Within r²SCAN, AgCoCrS3 in R3m, no. 160 is found to have a formation energy per atom of -0.64 eV per atom.
In the lab, TlCl (Pm-3m) shows a smallest direct gap of 3.42 eV. TlCl in Fm-3m was studied in r²SCAN, where its computed smallest direct band-gap energy Eg,dir equals 2.72 eV.
Within r²SCAN, gadolinium oxytelluride in I4/mmm, no. 139 is found to have a crystallographic density Dx of 7.95 g/cm^3, a ΔE vs. competing phases of -147 meV atom⁻¹ and a crystal binding energy relative to isolated atoms of 6.39 eV per atom.
Within GGA-PBE, TbPtGe in Imm2, no. 44 is found to have a crystallographic density Dx of 11.87 g/cm^3 and an electronic DOS g(EF) of 0.59 per eV per atom.
Within r²SCAN, RbMn2P2 in I4/mmm is found to have an average volume per atom of 22.4 Å3/atom.
TlAuS2 in Imma was studied in r²SCAN, where its computed bandgap energy equals 0.15 eV.
Fe6SiAs2 in P-62m, no. 189 was studied in GGA-PBE, where its largest site-resolved magnetic moment equals 2.20 μB, its saturation magnetization equals 1.17 T, its abs(P(EF)) equals 72 % and its energy gain of the FM state over the most stable alternative spin configuration equals 69.6 meV per magnetic atom.
Within r²SCAN+rVV10, K3N2F9 in R32, no. 155 is found to have a crystallographic density Dx of 2.04 g/cm^3, a ΔE vs. competing phases of 123 meV atom⁻¹ and a crystal binding energy relative to isolated atoms of 2.93 eV per atom.
Within r²SCAN+rVV10, NaCaV2Se4 in P2/m, no. 10 is found to have an average volume per atom of 21.1 Å3/atom.
RbKTc2Cl6 in Fm-3m, no. 225 was studied in r²SCAN, where its total magnetic moment per atom equals 1.00 Bohr magnetons per atom.
Within r²SCAN+rVV10, TlAuS in Imma, no. 74 is found to have an average volume per atom of 27.6 Å3/atom.
Within r²SCAN, Th7Ag3 in P63mc, no. 186 (non-spin-polarized) is found to have a formation energy per atom of 0.02 eV per atom.
LiPbBO3 in P3, no. 143 was studied in GGA-PBE, where its total magnetic moment per atom equals 0.00 Bohr magnetons per atom.
SrSiOS2 in P21, no. 4 was studied in r²SCAN, where its crystallographic density Dx equals 2.71 g/cm^3, its ΔE vs. competing phases equals 36 meV atom⁻¹ and its crystal binding energy relative to isolated atoms equals 5.19 eV per atom.
In experiments on SrLaAlO4 (tetragonal, I4/mmm), the density is 5.93 g/cm³. Within r²SCAN, lanthanum strontium aluminate in I4mm, no. 107 is found to have a crystallographic density Dx of 5.94 g/cm^3, a ΔE vs. competing phases of -10 meV atom⁻¹ and a crystal binding energy relative to isolated atoms of 6.40 eV per atom.
Ba3GeTc2O9 in P4/mmm, no. 123 was studied in r²SCAN, where its formation energy per atom equals -2.37 eV per atom.
Within r²SCAN, GdRhC2 in Amm2, no. 38 is found to have a crystallographic density Dx of 8.64 g/cm^3, a crystal binding energy relative to isolated atoms of 6.57 eV per atom and an electronic DOS g(EF) of 0.17 per eV per atom.
Within r²SCAN+U, Mn2V3O8 in P63mc, no. 186 is found to have an average volume per atom of 11.0 Å3/atom.
ScAlB in P-3m1 was studied in r²SCAN, where its average volume per atom equals 14.9 Å3/atom.
Within r²SCAN, SmRhBi in Pnma, no. 62 (remark: 4f levels left out) is found to have a computed bandgap energy of 0.00 eV.
Within r²SCAN+U, Rb2FeO3 in Fmmm, no. 69 is found to have a total magnetic moment per atom of 0.00 Bohr magnetons per atom.
CsInH2 in Cmcm, no. 63 (non-spin-polarized) was studied in r²SCAN, where its computed bandgap energy equals 1.08 eV.
Mg7Ag in P4/mmm, no. 123 was studied in r²SCAN, where its crystallographic density Dx equals 2.68 g/cm^3, its crystal binding energy relative to isolated atoms equals 1.89 eV per atom and its electronic DOS g(EF) equals 0.38 per eV per atom.
Within r²SCAN+rVV10, LiMnP in P42/mmc, no. 131 is found to have a largest site-resolved magnetic moment of 3.93 μB, a saturation magnetization of 0.00 T and an energy gain of the FM state over the most stable alternative spin configuration of -368 meV per magnetic atom.